Simulation summary

tetragonal barium tungstate, n-type carriers
functional: r2SCAN + SOC
peak relaxation-time-normalized power factor at 300 K: 18 ×10¹⁰ W/(m K² s)
peak relaxation-time-normalized power factor at 600 K: 25 ×10¹⁰ W/(m K² s)
peak relaxation-time-normalized power factor at 900 K: 23 ×10¹⁰ W/(m K² s)

LBO (LiB3O5) (Pna21), holes
functional: HSE06 + SOC
remark: The holes are so heavy that they may hop rather than move in bands, which the calculation assumes
peak relaxation-time-normalized power factor at 300 K: 7.7 ×10¹⁰ W/(m K² s)
peak relaxation-time-normalized power factor at 600 K: 12 ×10¹⁰ W/(m K² s)
peak relaxation-time-normalized power factor at 900 K: 13 ×10¹⁰ W/(m K² s)

tin monosulfide (SnS) (Cmcm, orthorhombic), p-type carriers
functional: r2SCAN + SOC
remark: The undoped crystal's own electrons and holes change the coefficient by 10 μV/K or more up to 10¹⁹ per cm³ at 900 K, and the second set's often at heavier doping and lower temperature too. Those values hang on the gap, and on giving electrons and holes the same relaxation time. r2SCAN usually makes a gap too narrow. HSE06 gives these bands a gap of 1.31 eV
thermopower S with 1e+18 carriers/cm³ at 600 K: 668 μV K⁻¹
thermopower S with 1e+19 carriers/cm³ at 600 K: 471 μV K⁻¹
thermopower S with 1e+20 carriers/cm³ at 600 K: 273 μV K⁻¹
thermopower S with 1e+21 carriers/cm³ at 600 K: 91 μV K⁻¹

ZnTaO3F (P-1, triclinic)
functional: r²SCAN
mass-specific isochoric heat capacity at 298 K: 0.372 J/(g K)

AgCuTiS3 (P21/m, monoclinic)
functional: r²SCAN
remark: has imaginary modes
ε∞: 12.2
refractive index n: 3.49
linear birefringence: 0.805
sub-gap reflectivity R: 0.308
optical polarizability: 20.6 Å³ per formula unit
largest ωLO among the polar modes: 383 1/cm

PtSe4 (P21/c, monoclinic), p-type carriers
functional: HSE06 + SOC
thermopower S with 1e+18 carriers/cm³ at 300 K: -6 μV K⁻¹
thermopower S with 1e+19 carriers/cm³ at 300 K: -3 μV K⁻¹
thermopower S with 1e+20 carriers/cm³ at 300 K: 25 μV K⁻¹
thermopower S with 1e+21 carriers/cm³ at 300 K: 28 μV K⁻¹

ThFe4P12 (Im-3)
functional: r²SCAN
ΔHf: -0.60 eV atom⁻¹

Hf4CN3 (R-3m, rhombohedral)
functional: r²SCAN
remark: without LO-TO splitting
maximum zone-center phonon frequency (no LO-TO splitting): 621 1/cm